{"formula": "Ba2Au2Al6Si3", "sg": "I4mm", "case": "neutral Al vacancy (5-fold site), 26-atom cell", "xc": "vdW-DF2", "DOS within ~0.4 eV of E_F [states/eV per atom]": 0.347}
{"formula": "CdI2-type ZrTe2", "case": "Zr-site Cr (Cr_Zr), 1/9 substitution", "xc": "BEEF-vdW", "DOS within ~0.4 eV of E_F [states/eV per atom]": 0.300, "near-E_F spin polarization [%]": 5.94, "net spin magnetic moment per cell [μ_B]": 2.719, "maximum site-projected spin moment [μ_B]": 3.015}
{"formula": "ζ′-SnAu5", "case": "Au-site In (In_Au) (next to 10 Au and 2 Sn), 1/20 substitution", "xc": "PBEsol", "remark": "doubtful", "DOS within ~0.4 eV of E_F [states/eV per atom]": 0.249}
{"formula": "scandium telluride (Sc2Te)", "sg": "I4/mmm", "case": "neutral H interstitial (H_i), 30-atom simulation cell", "xc": "r2SCAN+D3(BJ)-ATM+SOC", "DOS within ~0.4 eV of E_F [states/eV per atom]": 0.807}
{"formula": "Y-Pd-Cu-Ga compound Y2Pd3CuGa4", "sg": "P-4m2", "case": "neutral vacancy on the Pd sublattice (V_Pd) (5-fold site), 30-atom simulation cell", "xc": "HSE06", "DOS within ~0.4 eV of E_F [states/eV per atom]": 0.462}
{"formula": "Mg-Rh-Ag compound Mg6RhAg2", "sg": "P-3m1", "xc": "r²SCAN", "DOS within ~0.4 eV of E_F [states/eV per atom]": 0.340}
{"formula": "Ca-Zn compound CaZn", "sg": "Cmcm", "xc": "r2SCAN+D4", "DOS within ~0.4 eV of E_F [states/eV per atom]": 0.717}
{"formula": "molybdenum rhenium sulfide (Mo3Re2S10)", "sg": "Cm", "case": "neutral vacancy on the Mo sublattice (V_Mo) (site 1 of 3), 30-atom simulation cell", "xc": "r2SCAN-L", "remark": "doubtful: the average over energy may be far from the value at the Fermi level itself, and can even change the other way", "DOS within ~0.4 eV of E_F [states/eV per atom]": 0.293}
{"formula": "zirconium tungsten nitride (Zr3W3N4)", "sg": "C2", "xc": "PBEsol", "DOS within ~0.4 eV of E_F [states/eV per atom]": 0.455}
{"formula": "magnesium lanthanum silver silicide (MgLaAgSi2)", "sg": "I-4m2", "case": "neutral vacancy on the Ag sublattice (V_Ag), 25-atom simulation cell", "xc": "HSE06", "DOS within ~0.4 eV of E_F [states/eV per atom]": 0.301}
{"formula": "hafnium titanium nickel silicide (HfTiNiSi3)", "sg": "Pm", "xc": "PBEsol", "DOS within ~0.4 eV of E_F [states/eV per atom]": 0.671}
{"formula": "MoP", "sg": "P3m1", "xc": "AM05", "DOS within ~0.4 eV of E_F [states/eV per atom]": 0.413}
{"formula": "Ca-Pt-Pd-Ga compound Ca2PtPd3Ga4", "sg": "C222", "case": "Ga-site Zn (Zn_Ga) (site 2 of 3), 1/12 substitution", "xc": "r²SCAN", "DOS within ~0.4 eV of E_F [states/eV per atom]": 0.422}
{"formula": "TaPtCu4", "sg": "F-43m", "case": "Ni substituting for Cu, 1 in 16", "xc": "AM05", "DOS within ~0.4 eV of E_F [states/eV per atom]": 0.467}
{"formula": "V-Al compound V5Al4", "sg": "I4/mmm", "case": "vanadium-site Ta (Ta_V) (next to 6 Al and 6 V), 1/15 substitution", "xc": "LDA", "DOS within ~0.4 eV of E_F [states/eV per atom]": 0.720}
{"formula": "AlIn5N4As2", "sg": "P3m1", "case": "In-site Sn (Sn_In) (site 1 of 5), 1/15 substitution", "xc": "LDA", "DOS within ~0.4 eV of E_F [states/eV per atom]": 0.182}
{"formula": "sodium ruthenium bismuth oxide (NaRuBi2O6)", "sg": "R3", "case": "O-site Se (Se_O) (3-fold site), 1/18 substitution", "xc": "AM05", "DOS within ~0.4 eV of E_F [states/eV per atom]": 0.489}
{"formula": "Cu4LaAsP2", "sg": "P4/nmm", "xc": "WC", "DOS within ~0.4 eV of E_F [states/eV per atom]": 0.182}
{"formula": "barium platinum arsenide (BaPt2As2)", "sg": "I4/mmm", "xc": "HSE06", "DOS within ~0.4 eV of E_F [states/eV per atom]": 0.307}
{"formula": "Mg2LaZn4", "sg": "I4/mmm", "case": "neutral La interstitial, 28-atom cell", "xc": "optB86b-vdW", "DOS within ~0.4 eV of E_F [states/eV per atom]": 0.488}
{"formula": "La-Pd-In-Al compound La2Pd4InAl3", "sg": "C222", "xc": "r²SCAN", "DOS within ~0.4 eV of E_F [states/eV per atom]": 0.633}
{"formula": "NbPd9Al2", "sg": "P4/mmm", "case": "Au substituting for Pd (site 2 of 4), 1 in 36", "xc": "PBEsol", "remark": "doubtful", "DOS within ~0.4 eV of E_F [states/eV per atom]": 0.420}
{"formula": "Pd-Cu compound Pd2Cu13", "sg": "P-1", "case": "neutral vacancy on the Cu sublattice (V_Cu) (site 4 of 7), 30-atom simulation cell", "xc": "optB88-vdW", "DOS within ~0.4 eV of E_F [states/eV per atom]": 0.304}
{"formula": "Sc-Zr-Co compound Sc3ZrCo8", "sg": "R3m", "case": "Sc-site Hf (Hf_Sc) (next to 12 Co, 1 Sc and 3 Zr), 1/9 substitution", "xc": "HSEsol", "DOS within ~0.4 eV of E_F [states/eV per atom]": 0.704}